Computed values

Calculations on WB2S4 (P3m1) with r2SCAN+rVV10 yield a shear elastic modulus of 45 GPa and an E-modulus of 107 GPa. Calculations on La2BiTe (R-3m) with r2SCAN+rVV10 yield a ρ of 7.26 g/cm^3, an energy above the lowest-energy combination of other phases of -1 meV/atom, a cohesive energy (E_coh) of 4.95 eV atom⁻¹ and a N(EF) of 0.46 per eV per atom. With phonons alone in PBEsol, with the spins held in order, at 300 K, we obtain for TiMnCo4Ge2 (I41/amd) an intrinsic (phonon-limited) resistivity ρ at room temperature of 47.92 μΩ-cm and an electron mean free path due to electron-phonon scattering at room temperature of 8.2 nm. With HSE06+D3, we obtain for zinc-blende Ge0.5Si0.5 a total magnetic moment per atom of 0.0 μB/atom. With r2SCAN, we obtain for the (103) surface of PrMo2Si2C (P4/mmm) a surface energy of 1.8 J/m². Calculations on TlGaO2 (Ima2) with r2SCAN+rVV10 yield a total magnetic moment per atom of 0.0 μB/atom. With r2SCAN, we obtain for Li5SbO5 (C2/m) a V/N of 10 A^3/atom. With r2SCAN, we obtain for the (110) surface of Nb3Ge (P42/n) an E_vac − EF of 3.7 eV. Calculations on Cs3InV2O8 (P-3m1) with r2SCAN yield a total magnetic moment per atom of 0.0 μB/atom. Calculations on BiInSnGeTe6 (R3) (temperature: 900, bands: hse06, carriers: electrons, doping: 19) with strained cells' stresses (r2SCAN+rVV10) yield a P-wave modulus (AMSET input) of 43 GPa. With r2SCAN, we obtain for CsCu3SeS2 (P42/mmc) a ρ of 5.34 g/cm^3, an energy above the lowest-energy combination of other phases of -1 meV/atom, a cohesive energy (E_coh) of 3.56 eV atom⁻¹ and a N(EF) of 0.63 per eV per atom. With r2SCAN, we obtain for Pd5CuHg3 (C2/m) a shear elastic modulus of 37 GPa and an E-modulus of 103 GPa. With r2SCAN, we obtain for Sc2TcAu (Fm-3m) a K0 of 134 GPa. Calculations on the (211) surface of BaLa2O4 (Fd-3m) with r2SCAN (remark: may be polar) yield a surface energy of 0.9 J/m². With r2SCAN+U, harmonic, we obtain for V2Mo3O14 (Pmn21) a softest zone-centre optic mode frequency (r²SCAN+U, negative when imaginary) of 34 cm-1, a highest Γ-point phonon frequency without LO-TO splitting (r2SCAN+U) of 1016 cm-1, a lowest vibrational frequency among modes that double the unit cell (r2SCAN with Hubbard U, negative for an unstable mode) of -64 cm-1, a r2SCAN+U most negative phonon frequency (0 if no imaginary modes) of -64 cm-1 and a phonon ω_max (r2SCAN+U) of 1091 cm-1. With HSE06, with r2SCAN's spin-orbit correction, we obtain for zinc-blende InP (wavelength: 670, thickness: 2000, diameter: 20, bias: 3, gap: HSE06, bands: semilocal) a calculated absorber energy bandgap (Eg) in the photodiode of 1.33 eV.